First-principles data

HSE06 predicts that CuMg2GaS4 [I-4] has a calculated VBM–CBM gap of 2.98 eV. r²SCAN predicts that Cd1 Mg2 Se3 [Cc] has a calculated VBM–CBM gap of 2.46 eV. r²SCAN predicts that L21 AgAuZn2 has a calculated VBM–CBM gap of 0.00 eV. HSE06 gives alpha-Ga4GeO8 a calculated VBM–CBM gap of 4.25 eV. HSE06 gives Sb1 Sc1 Te1 [P4/nmm] a calculated VBM–CBM gap of 0.00 eV. r²SCAN gives Heusler MgNi2In a calculated VBM–CBM gap of 0.00 eV. HSE06 gives Hg3In2S6 [R3] a calculated VBM–CBM gap of 1.51 eV. r²SCAN gives La1 O9 V3 [P21/m] a calculated VBM–CBM gap of 2.92 eV.